{"formula": "IrRuY2Ge2", "sg": "Pmc2_1", "xc": "r2SCAN meta-GGA", "unscreened intraband plasma energy [eV]": 2.30, "smallest principal Drude plasma energy ħω_p [eV]": 1.56, "lowest plasmon energy ħω_pl [eV]": 17.00, "solar absorptance of an opaque sample [%]": 51, "T_vis of a 10 nm film [%]": 28, "width of the hyperbolic frequency range [eV]": 0.00}
{"formula": "ScTaFeCo", "sg": "F-43m", "xc": "r2SCAN meta-GGA", "Sc 3d electron count per atom (filled states)": 2.0, "DOS-weighted average of E − EF over occupied Sc 3d states [eV]": -2.21, "Ta 5d electron count per atom (filled states)": 4.0, "DOS-weighted average of E − EF over occupied Ta 5d states [eV]": -2.50, "Fe 3d electron count per atom (filled states)": 6.9, "DOS-weighted average of E − EF over occupied Fe 3d states [eV]": -1.64}
{"formula": "BiAuPd4", "sg": "C2/m", "xc": "r2SCAN meta-GGA", "N(EF) including spin-orbit coupling [per eV per atom]": 0.47}
{"formula": "ordered Ba0.5Sr0.5In3", "sg": "P-6m2", "xc": "r2SCAN meta-GGA", "Re εr at 633 nm wavelength": -11, "imaginary part of the dielectric function at 633 nm": 16}